First-principles data

| Formula | Symmetry | Case | Method | Remark | Result |
|---|---|---|---|---|---|
| In4Al2P3As3 | Pmm2 | - | PBEsol | - | hole effective mass (harmonic mean over directions) 0.130 m_e; Hill shear modulus 32.93 GPa; Hill-averaged Young's modulus 84.83 GPa |
| RbLuPI | R3m | at 4 GPa | HSE06@PBE | - | calculated direct gap E_g,dir 2.753 eV |
| Ti2NF2Cl | Pmmm | -3% uniaxial strain along [010] | PET-OMAD-S (machine-learned potential) | - | strain energy E_s 12.74 meV atom⁻¹; uniaxial stress (tension positive) -10.30 GPa |
| ordered Mg0.125Cd0.875O | P3m1 | - | PBE | doubtful: it includes the strain energy of another functional's geometry | ΔE_f -1.2 eV/atom |